DFT results

Compound	System	Functional	Remark	CTL (+2/+1) referenced to the VBM of single-layer WS2 [eV]	(+2/+1) transition level below the conduction band minimum of monolayer WS2 [eV]	Et − Ev (+2/+1), a-HfO2 [eV]	(+2/+1) charge transition level below the CBM of amorphous HfO2 [eV]
W_Hf near the interface of monolayer WS2 capped with amorphous HfO2	2.3 Å into the amorphous HfO2 from interface 1, at a site bonded to 6 O	HSE06+D3(BJ)	one site in one model; one charge is only metastable; not converged with the cell's size; this method missed its lab check	2.41	-0.34	3.68	1.87